r2SCAN+rVV10 run on K2ThBr4Cl2 (C2/m) finished: nearest neighbours (Th–Cl) = 2.67 Å, nearest neighbours (Th–Br) = 2.84 Å, nearest neighbours (K–Cl) = 3.11 Å
r2SCAN run on PdCoCuS₄ (Imma) finished: nearest neighbours (Co–S) = 2.26 Å, nearest neighbours (Cu–S) = 2.27 Å, nearest neighbours (Pd–S) = 2.38 Å
r2SCAN+U run on Tl2CuCdF6 (I4/mmm) finished: nearest neighbours (Cu–F) = 1.93 Å, nearest neighbours (Cd–F) = 2.18 Å, nearest neighbours (Tl–F) = 2.95 Å
r2SCAN run on Nb₂TaGe₆ (C222) finished: nearest neighbours (Ge–Ge) = 2.66 Å, nearest neighbours (Nb–Ge) = 2.68 Å, nearest neighbours (Ta–Ge) = 2.68 Å
r2SCAN run on Ga₂Pd₂CaSr (P-3m1) finished: nearest neighbours (Pd–Ga) = 2.52 Å, nearest neighbours (Ca–Pd) = 3.14 Å, nearest neighbours (Sr–Ga) = 3.38 Å
r2SCAN run on VBiCaO₅ (Pbca) finished: nearest neighbours (V–O) = 1.68 Å, nearest neighbours (Bi–O) = 2.11 Å, nearest neighbours (Ca–O) = 2.37 Å
r2SCAN run on InCuSc (Pmma) finished: nearest neighbours (Cu–Cu) = 2.50 Å, nearest neighbours (Cu–In) = 2.66 Å, nearest neighbours (Sc–Cu) = 2.73 Å
r2SCAN run on ScCdTlF₆ (Imma) finished: nearest neighbours (Sc–F) = 2.00 Å, nearest neighbours (Cd–F) = 2.20 Å, nearest neighbours (Tl–F) = 2.49 Å
r2SCAN+rVV10 run on C5H8IN3 (P21/c) finished: nearest neighbours (H–N) = 1.02 Å, nearest neighbours (C–H) = 1.08 Å, nearest neighbours (C–N) = 1.33 Å, nearest neighbours (H–I) = 2.66 Å
r2SCAN+rVV10 run on Th₂Se₃ (Pnma) finished: nearest neighbours (Th–Se) = 2.95 Å
r2SCAN run on MnPt3 (I4/mmm) finished: nearest neighbours (Mn–Pt) = 2.76 Å, nearest neighbours (Pt–Pt) = 2.76 Å
r2SCAN run on Ca5Pd4Pt (P4/mmm) finished: nearest neighbours (Ca–Pt) = 3.00 Å, nearest neighbours (Ca–Pd) = 3.03 Å
r2SCAN run on Th3Al2 (P4/mbm) finished: nearest neighbours (Al–Al) = 2.73 Å, nearest neighbours (Th–Al) = 3.12 Å
r2SCAN+rVV10 run on VNiCs₂S₄ (C2/c) finished: nearest neighbours (V–S) = 2.16 Å, nearest neighbours (Ni–S) = 2.23 Å, nearest neighbours (Cs–S) = 3.45 Å
r2SCAN run on Zn₂Rh₄FeSi (P4/mmm) finished: nearest neighbours (Rh–Si) = 2.54 Å, nearest neighbours (Rh–Zn) = 2.54 Å, nearest neighbours (Fe–Rh) = 2.60 Å
r2SCAN+rVV10 run on K2NaPuBr6 (P21/c) finished: nearest neighbours (Pu–Br) = 2.85 Å, nearest neighbours (Na–Br) = 2.90 Å, nearest neighbours (K–Br) = 3.26 Å
r2SCAN run on Al₂IrRuFe₂Ti₂ (P-4m2) finished: nearest neighbours (Ti–Fe) = 2.55 Å, nearest neighbours (Ti–Ru) = 2.55 Å, nearest neighbours (Fe–Al) = 2.57 Å, nearest neighbours (Ir–Al) = 2.59 Å
r2SCAN+U run on CoNiO₃ (P-1) finished: nearest neighbours (Co–O) = 1.83 Å, nearest neighbours (Ni–O) = 1.97 Å
r2SCAN+rVV10 run on SnCO3 (Pnma) finished: nearest neighbours (C–O) = 1.28 Å, nearest neighbours (Sn–O) = 2.22 Å
r2SCAN+rVV10 run on ScCaRbBr₆ (P-31c) finished: nearest neighbours (Sc–Br) = 2.66 Å, nearest neighbours (Ca–Br) = 2.87 Å, nearest neighbours (Rb–Br) = 3.36 Å
r2SCAN run on Sr2SiO3Cl2 (I4/m) finished: nearest neighbours (Si–O) = 1.60 Å, nearest neighbours (Sr–O) = 2.49 Å, nearest neighbours (Sr–Cl) = 2.94 Å
r2SCAN run on Au₁₁Sr₃ (Immm) finished: nearest neighbours (Au–Au) = 2.71 Å, nearest neighbours (Sr–Au) = 3.24 Å
r2SCAN+rVV10 run on C₁₅H₁₂BrNO (P2₁) finished: nearest neighbours (H–N) = 1.01 Å, nearest neighbours (C–H) = 1.08 Å, nearest neighbours (C–O) = 1.24 Å, nearest neighbours (C–C) = 1.34 Å, nearest neighbours (C–N) = 1.36 Å, nearest neighbours (C–Br) = 1.91 Å
r2SCAN run on SnAu₄Ge₂ (C2/m) finished: nearest neighbours (Au–Ge) = 2.45 Å, nearest neighbours (Au–Sn) = 2.80 Å
r2SCAN run on Zn₃CuPt₂Hf₃ (P-62m) finished: nearest neighbours (Cu–Zn) = 2.48 Å, nearest neighbours (Pt–Zn) = 2.71 Å, nearest neighbours (Hf–Pt) = 2.76 Å
r2SCAN run on Zn₃Cr₄V₂C₃ (C2/c) finished: nearest neighbours (Cr–C) = 1.96 Å, nearest neighbours (V–C) = 2.00 Å, nearest neighbours (Cr–Zn) = 2.69 Å
r2SCAN+rVV10 run on PuTl₂NaCl₆ (P2₁/c) finished: nearest neighbours (Pu–Cl) = 2.70 Å, nearest neighbours (Na–Cl) = 2.73 Å, nearest neighbours (Tl–Cl) = 3.15 Å
r2SCAN+rVV10 run on CaIn2Sb2 (R-3m) finished: nearest neighbours (In–In) = 2.78 Å, nearest neighbours (In–Sb) = 2.87 Å, nearest neighbours (Ca–Sb) = 3.23 Å
r2SCAN+rVV10 run on C6H8AgN3O2 (P21) finished: nearest neighbours (N–H) = 1.02 Å, nearest neighbours (C–H) = 1.08 Å, nearest neighbours (C–O) = 1.25 Å, nearest neighbours (C–N) = 1.33 Å, nearest neighbours (C–C) = 1.37 Å, nearest neighbours (Ag–N) = 2.09 Å
r2SCAN run on CuIrSc₃ (Cmcm) finished: nearest neighbours (Sc–Ir) = 2.74 Å, nearest neighbours (Sc–Cu) = 2.77 Å
r2SCAN+rVV10 run on Na2TlHgCl6 (R3) finished: nearest neighbours (Hg–Cl) = 2.62 Å, nearest neighbours (Na–Cl) = 2.74 Å, nearest neighbours (Tl–Cl) = 2.75 Å
r2SCAN run on LaSc4S6 (Cmcm) finished: nearest neighbours (Sc–S) = 2.58 Å, nearest neighbours (La–S) = 2.85 Å